| compound | symmetry | case | theory | remark | result |
|---|---|---|---|---|---|
| Tl2In2GaPb5 | P4/mmm, #123 | - | GGA-PBEsol | - | net moment 0.00 μB per atom |
| YCoC | P42/mmc, #131 | - | r²SCAN | - | largest atomic moment 1.38 μB; magnetisation 0.00 T; size of the spin polarisation at Fermi level 0.00 %; lead of parallel spins over the best other order -67 meV per magnetic atom |
| zinc-blende indium monophosphide | - | - | MPB, on r2SCAN with the gap of HSE06 | - | least pitch of two waveguides at 1550 nm 1208 nm |
| Pr2RuZn4 | P4/nmm | - | r2SCAN, for the best-conducting or the mean polarisation | above a zero of ε1 at 0.28 eV that is too damped to count | energy of the lowest plasmon for the best-conducting or the mean polarisation 13.36 eV |
| Na2ZnSn4Ge | Cc | temperature: 600, bands: hse06, carriers: holes, doping: 19 | derived from AMSET without the carriers' screening of phonons (r2SCAN's bands fitted to HSE06's, with spin-orbit coupling), and from the phonons' Boltzmann equation (r2SCAN) | - | peak figure of merit with holes at 600 K for the lattice scaled from 300 K 1.71 |
| O'3-sodium nickel dioxide | - | temperature: 300 | HSE | without scattering by spins | lattice thermal conductivity in its best direction at 300 K by the Boltzmann equation in HSE06 32.80 W/(m K); mean lattice thermal conductivity with one isotope of each element at 300 K by the Boltzmann equation in HSE06 17.80 W/(m K); lattice thermal conductivity along a at 300 K by the Boltzmann equation in HSE06 11.87 W/(m K); lattice thermal conductivity along b at 300 K by the Boltzmann equation in HSE06 32.80 W/(m K); lattice thermal conductivity along c at 300 K by the Boltzmann equation in HSE06 7.84 W/(m K) |
| Zr6ReOs2 | Cmcm, #63 | gap: HSE06, wavelength: 365, period: 100, width: 30, height: 150 | r2SCAN, with independent particles | - | film's refractive index n at 365 nm 3.21; film's extinction coefficient k at 365 nm 3.29 |
| NaBi3Ge2As6O24 | P-3, #147 | - | HSE | - | calculated band gap 4.24 eV |
| BaPb2F6 | P-3m1, #164 | - | the Bethe-Salpeter equation (on r2SCAN's bands) | - | binding energy of the lowest singlet exciton by the Bethe-Salpeter equation 1.173 eV; height of the first bright exciton above the lowest singlet 73 meV; separation of the lowest singlet from the first that isn't dark 73 meV; total oscillator strength of the first bright exciton 8.67 per nm³; best-polarised oscillator strength of the first bright exciton 13.0 per nm³; height of the lowest singlet exciton above the lowest triplet 521.0 meV |
| Hf7TaNi4 | Imma, #74 | - | r²SCAN | - | net moment 0.00 μB per atom |
| NaSn2As2 | R-3m | - | vdW-DF3-opt2 | - | energy of formation -0.27 eV per atom |
| silver bismuth diselenide(110) surface | Fd-3m, #227 | - | r2SCAN+rVV10 | - | surface energy 0.62 J/m² |
| BaAlON | Pbca, #61 | - | HSE | - | calculated band gap 3.61 eV |
| Cs2RbHf3Ge3SbO16(110) surface | Cmc21, #36 | - | r²SCAN | - | surface energy 0.77 J/m² |
| K4ZnGa12P10 | I-43m | temperature: 600, bands: hse06, carriers: electrons, doping: 19 | strained cells' stresses (r2SCAN) | - | longitudinal modulus, as AMSET was given it 130 GPa |
| ZrCu6Ga6 | Immm | - | r²SCAN | - | net moment 0.00 μB per atom |
| ordered Sr4Sb2Se0.5S0.5 | I-4, #82 | - | r2SCAN+rVV10 | - | bulk modulus 35 GPa |
| BeSiS3 | P-42m | - | G₀W₀@r2SCAN | - | least direct gap by G0W0 from r2SCAN 4.85 eV; excess of the least direct gap over the band gap by G0W0 from r2SCAN 0.70 eV |
| Cd2TeS | P-4m2 | carriers: both | HSE06 with spin-orbit coupling where it matters, over all directions | - | mean electron mass 0.13 electron masses |
| NaAlSi3As2 | R3m, #160 | - | r²SCAN | - | density 2.95 g/cm³; energy above competing phases 62 meV/atom; cohesive energy 3.78 eV/atom |
| La3VO6 | Cmc21, #36 | - | r2SCAN+U | - | shear modulus 45 GPa; Young's modulus 120 GPa |
| Ta2Ru4ZnSn | I41/amd, #141 | - | HSE | - | calculated band gap 0.26 eV |
| Ba4In2O7 | Cmcm, #63 | - | r2SCAN+rVV10 | - | net moment 0.00 μB per atom |
| CdGe2Te2Br2 | P-3m1, #164 | - | r²SCAN | - | volume 30.5 Å³ per atom |